1. polar orthorhombic (Pca21) HfO2 with Gd on 6.25% of the cation sites and compensating vacancies on 1.56% of the O sites, (111) film at -1% biaxial strain, one quasi-random Hf30Gd2O63 cell: DFT-r2SCAN (remark: not checked against measurements) lattice constant a 5.239 angstrom, cell length b 5.033 angstrom, c 5.084 angstrom